DFT-r2SCAN predicts that Zn4Te3Se (R3m) has a lattice thermal conductivity κa at 300 K from r2SCAN BTE calculations of 10.22 W m-1 K-1, a κL along b at 300 K (r2SCAN, phonon BTE) of 10.22 W m-1 K-1, a lattice thermal conductivity κL in the c direction at 300 K from the phonon BTE with the r2SCAN functional of 9.28 W m-1 K-1, a phonon mean free path at which the normalized cumulative κL reaches 0.5 (BTE with r2SCAN, T = 300 K) of 127.6 nm, a lattice contribution to the thermal conductivity at 300 K (directional average, single isotope per element, r2SCAN + BTE) of 10.25 W m-1 K-1 and a four-phonon scattering fraction for heat-carrying modes at 300 K from the Boltzmann transport equation with r2SCAN of 16.0 %.
DFT-r2SCAN predicts that SrZrSe3 (Pnma) has a lattice thermal conductivity κa at 300 K from r2SCAN BTE calculations of 0.97 W m-1 K-1, a κL along b at 300 K (r2SCAN, phonon BTE) of 2.47 W m-1 K-1, a lattice thermal conductivity κL in the c direction at 300 K from the phonon BTE with the r2SCAN functional of 0.84 W m-1 K-1, a phonon mean free path at which the normalized cumulative κL reaches 0.5 (BTE with r2SCAN, T = 300 K) of 7.8 nm, a lattice contribution to the thermal conductivity at 300 K (directional average, single isotope per element, r2SCAN + BTE) of 1.44 W m-1 K-1 and a four-phonon scattering fraction for heat-carrying modes at 300 K from the Boltzmann transport equation with r2SCAN of 10.8 %.